Calculations on Zn_In–F_i in bixbyite In2O3 (charge -1, spin 1/2, on the In site with 6 O at a mean 2.18 Å, about C1 symmetry, nucleus: In with 6 O at 2.15 to 2.24 Å, 4.51 Å from the atom with the most spin) with r2SCAN on HSE06 geometries yield a ¹¹⁵In nuclear quadrupole coupling constant of -107 MHz and a site spin magnetisation (Voronoi-cell integration) of 0.001 electrons.